Computed values

| Compound | Space group | Functional | Result |
|---|---|---|---|
| Ga2Zn2O5 | R3m, No. 160 | r2SCAN | average volume of zinc atoms by Bader partitioning 10.1 Å^3; average volume of gallium atoms by Bader partitioning 7.8 Å^3; average volume of oxygen atoms by Bader partitioning 12.4 Å^3 |
| Pt4Mg3Sc2 | C2/m, No. 12 | r2SCAN | average volume of scandium atoms by Bader partitioning 10.2 Å^3; average volume of magnesium atoms by Bader partitioning 5.8 Å^3; average volume of platinum atoms by Bader partitioning 28.6 Å^3 |
| CePd2Si | Pnma | r2SCAN | average volume of cerium atoms by Bader partitioning 19.8 Å^3; average volume of palladium atoms by Bader partitioning 19.7 Å^3; average volume of silicon atoms by Bader partitioning 15.5 Å^3 |
| SnPt8 | I4/mmm, No. 139 | r2SCAN | average volume of platinum atoms by Bader partitioning 16.1 Å^3; average volume of tin atoms by Bader partitioning 12.8 Å^3 |